Calculated properties

When Nb<sub>3</sub>Mo<sub>2</sub>CN<sub>4</sub> [Amm2] (-0.75% equibiaxial strain in (001)) is calculated with DFT-PBE, the calculated E<sub>g</sub> is 0.0 eV. Experimentally, MgTiO3 (R-3) has a band gap of 3.7 eV (298 K). We ran r²SCANh on MgTiO<sub>3</sub> [P4mm] and found that its calculated E<sub>g</sub> is 4.4 eV. We ran PBE+rVV10L on AgNiO<sub>4</sub> [Amm2] and found that its calculated E<sub>g</sub> is 0.0 eV. We ran DFT-PBE on TiNb [Cmmm] (+2% equibiaxial strain in (010)) and found that its calculated E<sub>g</sub> is 0.0 eV. We ran DFT (LDA) on LiLaBi<sub>2</sub>O<sub>7</sub> [I-4m2] and found that its calculated E<sub>g</sub> is 0.0 eV. We ran PBEsol+D3(BJ) on SiS2 [P21/c] (+1.5% biaxial strain in the (100) plane) and found that its calculated E<sub>g</sub> is 2.9 eV. We ran DFT-r2SCAN on B<sub>4</sub>P<sub>2</sub>AsSb [Pmm2] (ε = +2% along [001], all other strain components zero) and found that its calculated E<sub>g</sub> is 0.8 eV. We ran HSE06@PBE on In4N3Cl3 [Cm] (+1% biaxial strain in the (001) plane, other dimensions held) (remark: doubtful: the step to a band edge, which was taken from another method's bands, may not hold here) and found that its calculated E<sub>g</sub> is 0.4 eV.